DFT results

Q: What does r²SCAN on HSE06 geometries give for interstitial F next to interstitial F in 4H-SiC (space group P63mc) (4H polytype, charge -1, spin 1/2, about Cs symmetry, nucleus: C with 4 Si at 1.85 to 1.89 Å, 2.7 Å from the atom with the most spin) (remark: this charge is never the stable one)?
A: The N↑ − N↓ in the atom's Voronoi cell is 0.014 electrons.

Task: estimate the ωB97X-D3(BJ) result for the gas-phase oxidative addition Ru(PhEt) + H2 → RuH2(PhEt) (PhEt: ethylbenzene).
Answer: reactive hydrogen–hydrogen bond length in the second reactant 0.76 angstrom and second-reactant H–H Mayer bond order for the bond that reacts 1.00

Task: estimate the RPBE on r²SCAN geometries result for a primary knock-on silicon atom in ordered Si₀.₅Ge₀.₅ (space group F-43m, cubic) (bonded to 4 Ge, 144-atom cell at 0 K, kicked along [0.34 0.92 -1], 49° from pointing at a bonded neighbour, on a line that passes 1.0 Å from the Si atom 3.8 Å ahead, one trajectory after a recoil of 10.9 eV) (remark: not checked against measurements).
Answer: trajectory maximum of E_pot − E_pot(perfect crystal) 7.98 eV

Q: What does r²SCAN with spin–orbit coupling + Boltzmann transport with a constant mean free path give for LuRu₃B₂ (lutetium ruthenium boride) (space group P6/mmm, hexagonal) (r2SCAN structure) (remark: the same calculation in r2SCAN missed its lab check)?
A: The single-band carrier concentration at 295 K from the absolute value of the mean R_H is 13.2 ×10²² cm⁻³ and the 295 K Hall mobility per nm of MFP is 0.409 cm²/Vs.